First-principles data

With DFT (PBEsol), we obtain for Co4NiGe2 (No. 166) (under biaxial strain of -0.75% in the (0001) plane) a magnetization M of 0.27 μB/atom.
With DFT (PBEsol), we obtain for HfMn2TeO8 (No. 65) (ferromagnetic (001) planes stacked antiferromagnetically) a magnetization M of 0.00 μB/atom.
Calculations on KrF2 (I4/mmm) (at 4 GPa) with HSE06+D3(BJ) yield a calculated direct gap E_g,dir of 5.421 eV.
With DFT (PBEsol), we obtain for BaEu2Cu6Al3 (C2/m) a lattice parameter a of 7.368 Å, a b-axis lattice constant of 12.75 Å, a lattice parameter c of 5.714 Å, a mass density of 6.196 g cm⁻³, a mean NN distance of 2.585 Å and a conventional-cell β of 115.6 degrees.
Calculations on PdPt3Al8 (Pm-3m) with DFT (r2SCAN) yield a formation energy of -0.90 eV/atom.
Calculations on Cs2GeF6 (No. 225) with SevenNet-l3i5 (machine-learned potential) yield a formation energy of -2.82 eV/atom.
With DFT (PBEsol), we obtain for Zn2PbS3 (No. 156) a direction-averaged hole mass m_h (harmonic mean) of 0.562 m₀.
Calculations on ordered Al0.875In0.125N (No. 164) with HSE03 yield a calculated energy band gap of 4.93 eV.